First-principles data

Q: What does DFT-r2SCAN give for B4 Sn1 Ta4 (Immm)?
A: The weighted surface energy of the Wulff shape is 1.00 J/m², the area fraction of the dominant facet family in the Wulff shape is 73 %, the ECS flatness is 4.97, the elongation ratio of the Wulff shape is 1.15, the sphericity of the Wulff shape is 0.60 and the formation energy of a 5-nanometer particle is -0.526 eV per atom.

Q: What does r2SCAN+rVV10 give for Al1 La3 O6 (Cmc2₁)?
A: The bulk elastic modulus is 130 GPa.

Task: estimate the DFT-r2SCAN result for F3 Ga1 Rb1 (Fm-3m).
Answer: net magnetic moment μ 0.0 μ_B/atom

Q: What does DFT-r2SCAN give for Hg1 Ni1 Pd5 Ru1 Sc8 (P4/nmm)?
A: The mean atomic volume is 18 Å³/atom.